{"compound": "gaseous YH(NEtMe)2", "system": "name: bis(ethylmethylamido)hydridoyttrium", "method": "binary-encounter-Bethe (BEB) theory on Hartree-Fock orbitals with an ωB97M-V threshold", "remark": "not checked against measurements", "electron-impact total ionization cross section (TICS) at 8 eV [Å²]": 0.0694, "electron-impact total ionization cross section (TICS) at 10 eV [Å²]": 0.774, "electron-impact total ionization cross section (TICS) at 12 eV [Å²]": 2.01, "electron-impact total ionization cross section (TICS) at 15 eV [Å²]": 4.48, "electron-impact total ionization cross section (TICS) at 20 eV [Å²]": 9.97, "electron-impact total ionization cross section (TICS) at 30 eV [Å²]": 17.9}
{"compound": "reaction Cu(hfac)(cod)* → Cu(cyclo[CCH2CH2CHCHCH2CH2CH])(hfac)* + H* on Al-terminated θ-CuAl2(001) precovered with 3.8 C2H5 per nm²", "system": "1.83 nm² cell, cod: 1,5-cyclooctadiene, hfac: hexafluoroacetylacetonate", "method": "RPBE//rev-vdW-DF2", "remark": "the barrier may be too high, as the path starts above the reactants' lowest state; the surface itself rearranges; the layer rearranges into a higher form than its reference, and a lower one may exist; the clean surface was searched harder than the layer; it binds differently on the clean surface", "change in transition-state energy from the clean surface, with both energies relative to the gas [eV]": 2.45}
{"compound": "isolated Cr adatom on Ir(111) at an A step (square microfacet)", "method": "r2SCAN+rVV10", "remark": "this method missed its lab check on barriers", "terrace migration energy for hopping, upper terrace [eV]": 0.149, "edge-diffusion activation barrier at the lower step edge (hop mechanism) [eV]": 0.594, "energy barrier for an adatom at the upper step edge to hop down to the lower terrace [eV]": 0.358, "Schwoebel barrier for hopping over the step edge (descent saddle less terrace saddle) [eV]": 0.265, "step-descent barrier by exchange, from the upper step edge [eV]": 0.937, "step-edge (Ehrlich–Schwoebel) barrier for interlayer exchange, descent saddle minus terrace saddle [eV]": 0.843}
{"compound": "reactant adduct in the vapor-phase protolysis step Ni(NH2)Cl + NH3 → Ni(NH2)2 + HCl", "system": "spin multiplicity 3", "method": "PBE0-D3(BJ)//ωB97X-D3(BJ)", "remark": "not checked against measurements", "relative enthalpy ΔH at 298 K (isolated reactants taken as zero) [kJ/mol]": -98.3}
{"compound": "bare (10-10) β-Si3N4", "system": "Cl atom (bonded to H, and to Si of the surface) of intact adsorbed HCl, adsorption density 0.76 nm⁻²", "method": "r2SCAN on r2SCAN+rVV10 geometries", "remark": "at best metastable, as a reacted form is lower", "Bader charge on Cl in the ground state [e]": -0.36}
{"compound": "(10-10) facet of LaCl3", "system": "reaction La* + Cl* + CF3COOH(g) → La(CF3COO)* + HCl(g) at a top La atom (originally bonded to 8 Cl), 1.96 nm² surface cell", "method": "HSE06-D3(BJ)//r2SCAN+rVV10", "remark": "not checked against measurements", "reaction energy of the ligand's uptake [eV]": -0.34}
{"compound": "unpassivated silicon (100) in the p(2×2) tilted-dimer structure", "system": "C atom (in C2H6N; bonded to 3 H and N; one of 2 alike) of reacted Ta(NMe2)5 (split into C6H18N3Ta (on Si) and 2 × C2H6N (on Si)), adsorption density 0.85 nm⁻²", "method": "PBEsol ΔSCF on r2SCAN+rVV10 geometries", "remark": "not checked against measurements; other products may be lower", "shift of the C 1s binding energy relative to C bonded to 3 H and N in gaseous Ta(NMe2)5 [eV]": -0.33}
{"compound": "Ru at the coincidence heterointerface of Ir(111) on Si-terminated 3C-SiC(111)", "system": "1 solute per 0.77 nm², 4:3 surface unit cell match, twist angle 30°, SiC strain 1.9% and 1.9%", "method": "r2SCAN", "remark": "this method missed its lab check; an idealized interface, with no sites tried inside the SiC; the conductor would break within itself first", "Rice-Wang strengthening energy per solute atom (positive = strengthening, negative = embrittling), solute remaining on the Ir surface [eV]": -0.10, "work of separation with solute minus that without, per area (solute on the Ir side of the fracture) [J/m²]": -0.02}
{"compound": "reaction Al(N(CH3)2)* → Al* + N(CH3)2* on Al/Rh-terminated RhAl(110) precovered with 4.0 Cl per nm²", "system": "surface cell area 1.01 nm²", "method": "harmonic transition-state theory on rev-vdW-DF2", "remark": "this method missed its lab check on clean surfaces' barriers; the layer rearranges into a higher form than its reference, and a lower one may exist; an adsorbed state may be short-lived; the barrier may be too high, as the path starts above the reactants' lowest state", "log10 of the backward rate constant in site⁻¹ s⁻¹ at 300 °C and unit coverages": 10.3}
{"compound": "zinc-blende InP", "space_group": "F-43m", "system": "N on P's site next to O on P's site, charge 0, spin 1/2, about Cs symmetry, nucleus: P with 4 In at 2.55 to 2.60 Å, 4.44 Å from the atom with the most spin, mean of 2 alike", "method": "DD-PBE0 on HSE06 geometries", "Voronoi spin population of the atom [electrons]": 0.017}
{"compound": "amorphous InGaZnO4 (cooled at 270 K/ps)", "system": "O atom (of those within 4 Å) whose 1s level changes most at an O vacancy (charge 0)", "method": "r2SCAN with a full core hole", "remark": "such values missed their lab check; a learned potential made the glass; some sites may ionize in a larger cell; some sites aren't minima in HSE06; some sites include a lasting rearrangement of the glass", "average defect-induced shift in the oxygen K-edge absorption onset over 32 sites, each referenced to the same atom without the defect [eV]": -0.32, "shift in the O K-edge onset energy relative to the same atom in the defect-free structure, lowest value among 32 sites [eV]": -0.98, "defect-induced shift of the O K-edge XAS onset for the same atom (highest of 32 sites) [eV]": 0.20, "variability (1 SD) of the O K-edge absorption threshold shift across 32 sites [eV]": 0.31, "mean shift of the O K-edge absorption onset for the 3 sites coordinated by 2 Ga and 1 Zn, relative to the same atom in the defect-free structure [eV]": -0.16, "site-matched ΔE_0 of the O K edge onset relative to the pristine host, averaged over 3 sites bonded to 2 In, 1 Ga and 1 Zn [eV]": -0.51}
{"compound": "alpha-quartz SiO2", "space_group": "P3221", "system": "S on O's site next to Sn on Si's site, charge +3, spin 1/2, about C1 symmetry, nucleus: O with 1 S at 1.55 Å and 1 Si at 1.75 Å, 1.55 Å from the atom with the most spin", "method": "HSE06", "local p-channel spin population (PAW-sphere projection) [electrons]": 0.114}